{"compound": "BaNi2As2(001)", "space_group": "No. 12", "system": "11.7 Å film", "method": "PET-OMat-S (machine-learned potential)", "γ_surf [J/m²]": 0.50}
{"compound": "Ti2CN", "space_group": "R-3m", "system": "(11-20) surface, 7.5 Å film", "method": "MACE-MPA-0 (machine-learned potential)", "γ_surf [J/m²]": 3.18}
{"compound": "HfZr2CN2(010)", "space_group": "No. 44", "system": "4.6 Å film", "method": "PET-OMAD-S (machine-learned potential)", "γ_surf [J/m²]": 1.58}
{"compound": "ordered In0.5Ga0.5P0.5Sb0.5(11-20)", "space_group": "No. 156", "system": "6.3 Å film", "method": "DFT-r2SCAN", "remark": "doubtful: it includes the strain energy of another functional's geometry", "γ_surf [J/m²]": 0.57}